## post-reaction complex in the gas-phase reaction of HN(CH$_{3}$)$_{2}$ with Si(O)(OSiH$_{3}$)$_{3}$ to give CH$_{3}$NHCH$_{2}$ and Si(OH)(OSiH$_{3}$)$_{3}$, doublet; second reactant: a molecular model of a non-bridging oxygen, which is an Si-O radical; surface modeled: silica
PW6B95-D3(BJ)//ωB97X-D3(BJ) results
remark: not checked against measurements
enthalpy at 298 K relative to the separated reactants: -161.2 kJ/mol

## Al$_{5}$Mo (R-3c), orientation-averaged, single crystal, diffuse surface scattering (p = 0)
r²SCAN + a Boltzmann size-effect model results
remark: not checked against measurements; its bulk resistivity comes from a calculation that missed its lab check
square-wire resistivity at 295 K (5 nm wide): 63.2 μΩ cm
square-wire resistivity at 295 K (10 nm wide): 41.5 μΩ cm
square-wire resistivity at 295 K (20 nm wide): 30.5 μΩ cm
square-wire resistivity at 295 K (50 nm wide): 24.0 μΩ cm

## the first intermediate in the aqueous cleavage of the Si-N bond of Si(NHSiH3)(NH2)2-NHSiH3 (a cluster model of silicon nitride) by HF with H3O⁺, 3 further explicit waters, etchant at 1 mol/L, its parts already together, associative path; at this point: adduct
B3LYP-D4/C-PCM results
Si-N distance (bond to the leaving group): 1.718 Å
Si-F distance (new bond): 1.717 Å
angle between the new bond and the bond to the leaving group: 91 degrees

## gaseous BHMe, name: hydrido(methyl)boron
PBE0-D3(BJ)//ωB97X-D3(BJ) results
adiabatic ionization energy: 7.07 eV

## peroxide O-O dimer (self-trapped holes, defect charge +2) in amorphous Ga-Zn-O (2:1 Ga:Zn), charge +2, as a peroxide ion, with O bonded to Zn at 1.98 Å, Zn at 1.99 Å, Zn at 2.21 Å, and O bonded to Ga at 1.96 Å, Zn at 1.97 Å
DFT-r2SCAN results
remark: a learned potential made the glass; the holes would rather be in the valence band
O-O bond length: 1.512 Å
highest harmonic wavenumber of the defect's atoms, with the host held: 836 cm-1
mean Bader charge of that O: -0.70 e

## amorphous Si3N4 with 4.3 NH2 and 4.3 NH per nm², bis(ethylcyclopentadienyl)ruthenium adsorbed on a full inhibitor layer of HCOOH (bound by HCOOH + NH2* → CHO2* + NH3; 4.3 per nm²), 1.16 nm² cell
transition-state theory on ωB97M-V//r²SCAN+rVV10 results
remark: not checked against measurements; one patch of a glass that a learned potential made; the slab has a lower form; with estimated vibrations
Arrhenius activation energy of molecular desorption (250 °C): 1.12 eV
log10 of the rate constant of molecular desorption in s⁻¹ (150 °C): 4.8
log10 of the rate constant of molecular desorption in s⁻¹ (250 °C): 7.4
log10 of the rate constant of molecular desorption in s⁻¹ (350 °C): 9.1

## Cl-exchanged Si(111):H (one H per top Si atom) with 2.6 H per nm² converted to Cl, reaction H(surface) + 1/2 Cl2(g) → Cl(surface) + 1/2 H2(g), surface unit cell of 1.15 nm²
RPBE//r²SCAN+rVV10 results
remark: r2SCAN+rVV10 missed its lab check on metals
mean reaction energy (from zero up to this coverage): -1.54 eV

## InGaZnO$_{4}$ in a low-density amorphous state at 4.75 g/cm³, Zn atom (bonded to 4 O; 2.26 Å from the defect) at an O vacancy holding one H (charge -1; as H on metal; the missing O was bonded to 1 In, 1 Ga and 2 Zn; nearest metals Zn at 1.7 Å, Ga at 2.0 Å, Zn at 2.3 Å, In at 2.5 Å and Zn at 3.2 Å)
LAK on r²SCAN geometries results
remark: such values missed their lab check; a learned potential made the glass; it may ionize in a larger cell; metals trap two of the electrons, and in HSE06 such forms are almost never as stable as charge +1
quadrupole coupling C_Q of ⁶⁷Zn: 21.0 MHz

## the second transition state in the aqueous cleavage of the Si-C bond of Si(OH)2-CH2 in the ring Si(OH)2CH2(SiH2CH2)2 (a cluster model of SiC or SiCO) by F⁻, 3 further explicit waters, etchant at 1 mol/L, associative path; at this point: Si-C breaks and H transfer
B3LYP-D4/C-PCM results
Si-C distance (bond to the leaving group): 2.815 Å
magnitude of the imaginary frequency: 281 cm-1

## amorphous Al$_{2}$O$_{3}$ with 7.2×10¹⁴ OH/cm², reaction O-H* + MoCl5 → O-MoCl4* + HCl at a full inhibitor layer of (dimethylamino)trimethylsilane (bound by SiMe3(NMe2) + H* → SiC3H9* + C2H7N; 2.7 per nm²), less one molecule per cell,, surface cell area 1.11 nm², p = 10 Pa
transition-state theory on rev-vdW-DF2//r²SCAN+rVV10 results
remark: not checked against measurements; one patch of a glass that a learned potential made; the slab has a lower form; with estimated vibrations
log10 of the reverse rate constant in s⁻¹ (400 °C): 12.3
log10 of the reaction probability per collision (400 °C): 0.0

## Fe$_{3}$Al$_{2}$Si$_{4}$ (Cmcm), r²SCAN geometry, a < c < b setting
HSE06 + Boltzmann transport with a constant mean free path results
remark: the same calculation in r2SCAN missed its lab check; so anisotropic that a polycrystal's value can lie far from the mean; numerically unsure, as it hardly conducts in one direction
apparent carrier density from the size of the mean Hall coefficient at 295 K: 0.231 ×10²² cm⁻³

## polar orthorhombic (Pca21) HfO2 with Lu on 6.25% of the cation sites and compensating vacancies on 1.56% of the O sites, stress-free, one quasi-random Hf30Lu2O63 cell, single domain, axis 1 the long one and 3 along the polarization as counted from fluorite
DFT-HSE06 results
remark: not checked against measurements
piezoelectric constant e33: -1.16 C/m²
piezoelectric constant e31: -1.60 C/m²
piezoelectric constant e32: -1.30 C/m²
piezoelectric constant e15: -0.26 C/m²
piezoelectric constant e24: 0.52 C/m²